Computed values

Crystal, Symmetry, System, Method, Remark, Result
HfI4 adsorbed on bare RuAl(110), -, "coverage 1.00 per nm², intact", vdW-DF2, "the same calculation in r2SCAN+rVV10 missed its lab check; partly dissociated, with a bond stretched by over 18%", "electronic adsorption energy ΔE_ads, exothermic negative -2.58 eV"
wurtzite GaN containing 16.7 at.% scandium relative to total cations, -, "(0001) film, 0% biaxial strain, Ga40Sc8N48 SQS cell, homogeneous polarization switching via the h-BN-like structure", DFT (LDA), the same calculation in r2SCAN+rVV10 missed its lab check; real films switch at far lower fields, "homogeneous-switching coercive field from the path's steepest slope, forward 34.9 MV/cm; intrinsic coercive field from the maximum slope of the switching path, backward 35.2 MV/cm"
"aluminum on gallium's site with extra hydrogen near the interface of amorphous SiO2 on amorphous InGaZnO4, model 2", -, 2.3 Å into the a-InGaZnO4 from interface 1, DFT-HSE06, one site in one model; shallow levels aren't counted, charge state stable throughout the band gap of amorphous InGaZnO4 1 e
Si_S in free-standing monolayer 1T-HfS2, -, -, dielectric-dependent range-separated hybrid r2SCAN, a further charge may be stable, lowest-energy charge state for a mid-gap Fermi level 2 e; largest stable q (signed) 2 e; lowest thermodynamically stable charge state -2 e
CuS2, Pnnm, -, RPBE, not checked against measurements, ballistic conductance per unit area across the (001) plane 0.557 ×10¹⁵ S/m²; ballistic conductance per unit area across the (100) plane 0.680 ×10¹⁵ S/m²; ballistic conductance per unit area across the (010) plane 0.472 ×10¹⁵ S/m²; ballistic conductance per unit area across the (110) plane 0.637 ×10¹⁵ S/m²; ballistic conductance per unit area across the (101) plane 0.590 ×10¹⁵ S/m²; ballistic conductance per unit area across the (011) plane 0.557 ×10¹⁵ S/m²
the bcc Mo(110) / 28.4 O atoms per nm² / fcc Cu(111) junction, -, "listed from the bottom up, matched at 11:14 surface cells, strained by up to 1.7%, each crystal's close-packed rows turned from the last one's by 4°", DFT-r2SCAN, an idealized interface, average Bader charge of O atoms in the interlayer -1.09 e; smallest distance between an oxygen atom and any copper atom 1.97 Å; smallest distance between an oxygen atom and any molybdenum atom 1.72 Å
reaction in which Br2 oxidizes the Si-Si bond of the silicon model cluster Si(SiH3)2(OH)-SiH3 in water, -, "3 additional explicit water molecules, 1 M etchant, single-step oxidation", r2SCAN-D4/SMD//B3LYP-D4, this method missed its lab check; a structure keeps a stray imaginary mode, free energy of the pre-reaction complex with respect to the isolated reactants at 25 °C 18.1 kJ/mol
anatase TiO2 with 2 Ga for Ti and 2 Cl for O in 8 formula units, -, "lowest arrangement found, stress-free, space group P21, the ideal anatase cell's axes a ≤ b, single domain at 0 K and fixed strain", r2SCAN+rVV10 with PBEsol's Born charges and ε∞, this method missed its lab check; the anatase cell is probably only metastable, avg. static dielectric constant κ 24.6; static relative permittivity along the a axis 30.0; b-axis static k value 30.0; static relative permittivity along the c axis 13.8
"amorphous mixed oxide of indium, gallium and zinc in the atomic proportions 1:1:4", -, "Ga atom (bonded to 4 O; 3.66 Å from the defect) at an O vacancy holding one H (charge +1; as H on metal; the missing O was bonded to 4 Zn; nearest metals Zn at 2.1 Å, Zn at 2.3 Å, Zn at 2.4 Å, Zn at 2.6 Å and Zn at 3.3 Å)", DFT-r2SCAN, such values missed their lab check; a learned potential made the glass; includes a lasting rearrangement of the glass, ⁷¹Ga quadrupole coupling constant (C_Q) 24.3 MHz; electric-field-gradient (EFG) asymmetry η 0.65
4H-SiC, P63mc, "Rh interstitial (Rh_i), total spin moment of 1 μB in the +2 charge state and 2 μB in the +1 charge state", DFT-r2SCAN, the spin is unsure, mass-weighted structural difference ΔQ = (Σ mi ΔR_i²)^½ between charge states +2 and +1 1.18 amu^½ Å; largest single-atom relaxation between charge states +2 and +1 0.08 Å
gas-phase electron-impact dissociative ionization e + MoF4 → MoF3⁺ + F + 2e, -, -, r2SCAN-D4//ωB97X-D3(BJ), not checked against measurements, thermochemical threshold at 0 K 14.02 eV
the gas-phase dissociative ionization e⁻ + SnMe(NH2)3 → SnMe(NH2)2 + NH2⁺ + 2 e⁻, -, -, r2SCAN-D4//ωB97X-D3(BJ), not checked against measurements, thermochemical threshold at 0 K 13.94 eV
"amorphous Si3N4 with 4.3 NH2 and 4.3 NH per nm², carrying the product of N-H* + Ru(EtCp)2 → N-Ru(EtCp)* + EtCpH", -, "H2 adsorbed, 1.16 nm² surface unit cell", r2SCAN+rVV10, one patch of a glass that a learned potential made; the precursor's own reaction is doubtful; the slab has a lower form, "change in the surface-normal dipole moment per cell on adsorption, positive if its positive end is on the vacuum side -0.13 e Å; ZPE correction to E_ads 0.05 eV; entropy of adsorption in the harmonic approximation at 250 °C and 1 bar -74 J/(mol K)"
c-BN, -, "F substitutional on N (F_N), uncharged defects, concentration 1×10^20 cm^-3", HSE06 (partly with r2SCAN force constants) + T-matrix and Boltzmann transport, "the same calculation in r2SCAN missed its lab check; from a small supercell, whose images affect the defect strongly; rough, as a distortion around the defect is nearly unstable", "kL (T = 300 K, boundary scattering length 20 nm) 56.8 W/(m K); kL (T = 300 K, boundary scattering length 100 nm) 136 W/(m K); kL (T = 300 K, boundary scattering length 1000 nm) 228 W/(m K)"
an O vacancy with added 2 F near the interface of amorphous HfO2 on amorphous In3GaZn2O8, -, 0.5 Å into the amorphous In3GaZn2O8 from interface 1, DFT-HSE06, one site in one model; a lower structure may be missing; not checked against measurements, "ΔE_pass relative to F2 molecules, EF at mid-gap of a-In3GaZn2O8 (negative = exothermic) -6.72 eV; energy of the passivation reaction with 2 HF that releases H2 (negative = exothermic), EF at midgap of amorphous In3GaZn2O8 -0.91 eV"
substitutional N at the W site 1.2 Å below the Si-terminated (112) surface of tetragonal WSi2, -, N moves off-site on relaxation, rev-vdW-DF2, -, height of the nitrogen atom over the uppermost atoms of the pristine surface -0.29 Å; off-center displacement of N 1.60 Å; d_min(N–Si) 1.75 Å; AIM atomic charge q_N -2.18 e; maximum host-atom displacement Δr_max 0.99 Å